DFT results

Compound & Space group & Method & Result \\
\hline
Li2MgZnSb2 & I-42d & r2SCAN meta-GGA & density-of-states mass of the electrons 0.53 mₑ; electron mass in the lightest direction 0.32 mₑ; electron mass in the heaviest direction 0.39 mₑ; electrons' distance to the next band at their edge 0.35 eV; density-of-states mass of the holes 1.34 mₑ; hole mass in the lightest direction 0.37 mₑ \\
Ba$_{3}$BiO & No. 221 & phonons alone in PBEsol, at 300 K & mean free path of electrons at 300 K 6.2 nm \\